Computed values

| crystal | space group | theory | θD from the mean sound velocity [K] |
|---|---|---|---|
| intermetallic CoAl3 | Cmcm | PBEsol | 536.6 |
| Rb3KTe2 | P-4m2 | PBEsol | 124.7 |
| intermetallic Hf2NbRh6Zn3 | Immm | PET-OMat-S (machine-learned potential) | 297.9 |
| intermetallic ZrVMo | P3m1 | PBEsol | 277.7 |
| BaB2SiO6 | R-3 | PBEsol | 548.1 |
| LiMgInO3 (lithium magnesium indium oxide) | Imm2 | PBEsol | 603.8 |
| intermetallic TiRu2Ni | P4/mmm | PBEsol | 483.1 |
| TaW5 | Cmmm | HSE06 | 362.9 |
| BaMgAsH | P4/nmm | HSE06 | 288.2 |
| zinc tantalate | C2/m | PBEsol | 352.0 |
| intermetallic Y2RuAl | P4/mmm | PBEsol | 319.4 |
| FrCs3I4 (francium cesium iodide) | Cmmm | HSE06 | 87.39 |
| intermetallic PtPd2Zn | Pmmm | PET-MAD-S 1.6 (machine-learned potential) | 267.3 |
| Zn5S3SeTe | Imm2 | HSE06 | 301.8 |
| BeSiSb2 | I-42d | r2SCAN | 347.4 |
| RbScTe2 (rubidium scandium telluride) | P63/mmc | PBEsol | 203.1 |